{"compound": "Hg4Zn12Se11STe4", "space_group": "Cm", "method": "HSE06", "computed widest gap near the Fermi level [eV]": 1.081, "computed gap between filled and empty levels [eV]": 1.081}
{"compound": "K2OsBr6", "space_group": "C2/m", "system": "(110) surface, 11.7 Å film", "method": "mBEEF", "electron affinity [eV]": 5.47}
{"compound": "HfZrMo4O16", "space_group": "C2", "method": "HSE06", "energy of mixing from HfMo2O8 and ZrMo2O8 in the C2/c structure [meV/atom]": 0.193}
{"compound": "YScAgZn", "space_group": "F-43m", "method": "PET-OMAD-S (machine-learned potential)", "lowest optical phonon at the zone centre (negative if imaginary) [cm⁻¹]": 82.69}
{"compound": "La6Ga2NO", "space_group": "I4/mmm", "system": "Ce substituting for La, 1 in 18", "method": "r²SCAN", "density of states within about 0.4 eV of the Fermi level [states/eV per atom]": 0.555, "spin polarisation near the Fermi level [%]": 6.51, "net spin moment of the cell [μB]": 0.990, "largest spin moment on one atom [μB]": 0.913}
{"compound": "InAl3As4", "space_group": "Pmm2", "system": "Sn dopant on an Al site (site 2 of 2), substituted fraction x = 1/12", "method": "HSE06", "computed widest gap near the Fermi level [eV]": 1.514, "computed gap between filled and empty levels [eV]": 0.000}
{"compound": "In5AsSb4(11-20)", "space_group": "R-3m", "system": "4.2 Å thick layer", "method": "r²SCAN", "density of states within about 0.2 eV of the Fermi level [states/eV per atom]": 0.247}
{"compound": "RuPdP", "space_group": "F-43m", "system": "Co dopant on a Pd site, substituted fraction x = 1/8", "method": "MS0", "remark": "doubtful: it includes the strain energy of another functional's geometry", "substitution energy [eV]": 0.24}